Calculated properties

| formula | space group | functional | remark | result | experiment |
|---|---|---|---|---|---|
| BeMnCl4 | I-4 | r2SCAN+U+rVV10 | - | maximum local magnetic moment 4.36 μ_B; saturation magnetization 0.00 T; min(E_non-FM) − E_FM -1 meV per magnetic atom | - |
| rutile VO2 | - | r2SCAN meta-GGA | - | maximum local magnetic moment 0.89 μ_B; saturation magnetization 0.40 T; Fermi-level spin polarization magnitude 100 %; min(E_non-FM) − E_FM 43 meV per magnetic atom | - |
| Li2NiTiO4 | Imma, orthorhombic | r2SCAN+U | - | maximum local magnetic moment 1.65 μ_B; saturation magnetization 0.00 T; min(E_non-FM) − E_FM -123 meV per magnetic atom | - |
| CsNbI3 | P63/mmc | HSE06 hybrid DFT | - | maximum local magnetic moment 1.95 μ_B; saturation magnetization 0.00 T; min(E_non-FM) − E_FM -225 meV per magnetic atom | - |
| Ba3Gd2Sc2O9 | R32 | DFT (PBE) | - | maximum local magnetic moment 6.76 μ_B; saturation magnetization 0.00 T; min(E_non-FM) − E_FM -6 meV per magnetic atom | - |
| 12R-BaCrO3 | R-3m | r2SCAN meta-GGA | - | maximum local magnetic moment 2.31 μ_B; saturation magnetization 0.09 T; Fermi-level spin polarization magnitude 99 %; min(E_non-FM) − E_FM -33 meV per magnetic atom | - |
| Mn3Al | Pm-3m, cubic | r2SCAN meta-GGA | - | maximum local magnetic moment 3.51 μ_B; saturation magnetization 0.00 T; Fermi-level spin polarization magnitude 0.0 %; min(E_non-FM) − E_FM -69.1 meV per magnetic atom | - |
| Fe2PtBr8 | C2/m, monoclinic | r2SCAN+U+rVV10 | - | maximum local magnetic moment 3.83 μ_B; saturation magnetization 0.00 T; min(E_non-FM) − E_FM -12 meV per magnetic atom | - |
| ZnMnFeF6 | C2/m, monoclinic | DFT (PBE) | - | maximum local magnetic moment 4.16 μ_B; saturation magnetization 0.51 T; min(E_non-FM) − E_FM -27 meV per magnetic atom | - |
| orthorhombic NdCrO3 | - | r2SCAN+U | 4f moments left out | maximum local magnetic moment 2.38 μ_B; saturation magnetization 0.00 T; min(E_non-FM) − E_FM -46 meV per magnetic atom | ordered moment 2.55 μB (for Cr, 4.2 K) |
| Na5Fe6Ge2As4 | Cmm2, orthorhombic | r2SCAN meta-GGA | - | maximum local magnetic moment 2.95 μ_B; min(E_non-FM) − E_FM -133.2 meV per magnetic atom | - |
| TlCrSe2 | P63/mmc | r2SCAN meta-GGA | the magnetic order is undecided | maximum local magnetic moment 2.99 μ_B; saturation magnetization 0.37 T; Fermi-level spin polarization magnitude 80 %; min(E_non-FM) − E_FM 2.1 meV per magnetic atom | - |